Compound & Symmetry & System & Method & Remark & Result & experimental value \\
\hline
MgAu$_{2}$F$_{12}$ (magnesium gold fluoride) & P-4m2 & at 2 GPa & rev-vdW-DF2 & - & atomic volume 14 Å^3/atom & - \\
TiNi5 & Cmmm & - & PET-OMat-S (machine-learned potential) & without LO-TO splitting & highest optical phonon frequency at Γ 273 1/cm & - \\
Ga$_{8}$P$_{4}$As$_{3}$Sb & P3m1 & +1% uniaxial strain along [11-20] & optPBE-vdW & - & strain energy 0.715 meV per atom; uniaxial stress (+ tensile, − compressive) 1.043 GPa & - \\
TiMoPdSi$_{3}$ (titanium molybdenum palladium silicide) & Amm2 & - & OFR2 & doubtful: it includes the strain energy of another functional's geometry & enthalpy of formation -0.3 eV atom⁻¹ & - \\
Co$_{2}$B (cobalt boride) & Pnma & - & r2SCAN meta-GGA & - & enthalpy of formation -0.1 eV atom⁻¹ & - \\
Sn$_{4}$Cd$_{3}$GeO$_{8}$ & Pm & at 3 GPa & HSE06 hybrid DFT & - & calculated bandgap energy 0.5 eV & - \\
RhNiPt$_{2}$Al$_{4}$ intermetallic & Imm2 & - & GGA-PBEsol & - & lowest zone-center optical phonon frequency (negative if imaginary) 62.79 1/cm & - \\
SnSi$_{4}$O$_{9}$ & C2 & at 4.5 GPa & PET-OMAD-S (machine-learned potential) & - & atomic volume 11 Å^3/atom & - \\
epsilon-SnAg$_{3}$ & Pmmn & -2% biaxial strain in the (100) plane & HISS & - & calculated bandgap energy 0.0 eV & unstrained SnAg3 (Pmmn): band gap 0 eV (a metal, no gap) \\
BaCdSb$_{2}$ (barium cadmium antimonide) & P4/nmm & - & HSE06 hybrid DFT & doubtful: it includes the strain energy of another functional's geometry & enthalpy of formation -0.7 eV atom⁻¹ & - \\
Pd$_{5}$Cu intermetallic & P4/mmm & - & r2SCAN meta-GGA & - & D$_{calc}$ 11.43 g/cc; mean nearest-neighbour (NN) spacing 2.681 Å; a 2.745 Å; cell parameter along the c axis 11.49 Å; avg. NN distance at the Pd site (12 neighbors) 2.748 Å & - \\
Co$_{5}$NiSe$_{8}$ (cobalt nickel selenide) & F-43m & - & MACE-MPA-0 (machine-learned potential) & without LO-TO splitting & highest optical phonon frequency at Γ 254 1/cm & - \\
Fe2MnNi4 & Imm2 & - & HSE06 hybrid DFT & - & net magnetic moment μ 1.8 μB/atom & - \\
ZrTiCo2 & P4/mmm & P4/mmm order with 67% unlike pairs & EAM (force field) & - & aggregate shear-wave velocity V$_{S}$ 2.328 km/s; elastic-constant Debye temperature T$_{D}$ 316.5 K & - \\
Zr$_{4}$In$_{2}$AlGa intermetallic & Cmmm & +2% biaxial strain in the (001) plane & r2SCAN meta-GGA & - & calculated bandgap energy 0.0 eV & - \\
C$_{28}$H$_{26}$Si$_{2}$ & P-1 & - & HSE06+D3 & doubtful & directional harmonic mean hole mass ⟨1/m$_{h}$*⟩⁻¹ 2.893 m_e & - \\
Tm$_{2}$PdPtSb$_{2}$ (thulium palladium platinum antimonide) & P-4m2 & - & GGA-PBEsol & - & atomic volume 23 Å^3/atom & - \\
Pb$_{4}$SSe$_{2}$Te & F222 & +3% biaxial strain in the (110) plane & GGA-PBEsol & doubtful: it relaxed to a cell whose proportions differ from the given one's by over 8% & strain energy 14.66 meV per atom; ⟨σ$_{∥}$⟩ (tension positive) 2.593 GPa & - \\
AgBC$_{4}$N$_{4}$ & P-43m & - & r2SCAN meta-GGA & doubtful & directional harmonic mean hole mass ⟨1/m$_{h}$*⟩⁻¹ 4.625 m_e & - \\
CsMnBiCl$_{6}$ (cesium manganese bismuth chloride) & P312 & - & r2SCAN0 & - & calculated bandgap energy 5.7 eV & - \\
BeMg$_{6}$Te$_{7}$ (beryllium magnesium telluride) & R3 & - & PET-OMAD-S (machine-learned potential) & - & atomic volume 31 Å^3/atom & - \\
LiNbIrAl & P-42m & -0.8% biaxial strain in the (100) plane & GGA-PBEsol & - & electronic density of states near the Fermi level (within about 0.4 eV) 0.250 states/eV per atom; strain energy 1.337 meV per atom; ⟨σ$_{∥}$⟩ (tension positive) -1.875 GPa & - \\
SbSeO & I4/mmm & - & optB86b-vdW & doubtful: it includes the strain energy of another functional's geometry & enthalpy of formation -0.8 eV atom⁻¹ & - \\
In3PAs2 & Imm2 & -1.6% biaxial strain in the (001) plane & PET-OMAD-S+D3(BJ) (machine-learned potential) & - & strain energy 3.221 meV per atom; ⟨σ$_{∥}$⟩ (tension positive) -1.242 GPa & - \\
C$_{7}$H$_{3}$F$_{2}$As & P2$_{1}$/m & - & rVV10 & - & atomic volume 13 Å^3/atom & - \\
SrBaSbCl & R3m & - & GGA-PBEsol & - & atomic volume 36 Å^3/atom & - \\
BaCa$_{2}$Cu$_{2}$Ga$_{2}$ intermetallic & R-3m & - & vdW-DF & doubtful: it relaxed to a cell whose proportions differ from the given one's by over 8% & enthalpy of formation -0.3 eV atom⁻¹ & - \\
RuCo2Pt5Ni2 & P2/m & - & GGA-PBEsol & without LO-TO splitting & highest optical phonon frequency at Γ 249 1/cm & - \\
BiMoN$_{3}$ (bismuth molybdenum nitride) & Ama2 & - & r2SCAN meta-GGA & - & directional harmonic mean hole mass ⟨1/m$_{h}$*⟩⁻¹ 0.453 m_e; median energy of optical excitations 3.828 eV & - \\
matlockite-type BaFCl & - & - & GGA-PBEsol & without LO-TO splitting & highest optical phonon frequency at Γ 284 1/cm & - \\
Fe$_{5}$CoNi$_{2}$ intermetallic & I4/mmm & +2% biaxial strain in the (001) plane, other dimensions held & r2SCAN meta-GGA & - & electronic density of states near the Fermi level (within about 0.2 eV) 0.579 states/eV per atom; near-E$_{F}$ spin polarization -53.75 %; largest local spin magnetic moment μ$_{spin}$ 2.887 μ_B & - \\
Zr$_{2}$CoGe (zirconium cobalt germanide) & P2$_{1}$/m & +0.5% biaxial strain in the (010) plane & PET-OMat-S (machine-learned potential) & - & strain energy 0.414 meV per atom; ⟨σ$_{∥}$⟩ (tension positive) 0.702 GPa & - \\